Computed values

formula	symmetry	functional	net moment [μB/atom]
TlZnVO4	R3, no. 146	DFT (r2SCAN)	0.00
MgAl2Ge2N4	P-3m1, no. 164	r²SCAN+rVV10	0.00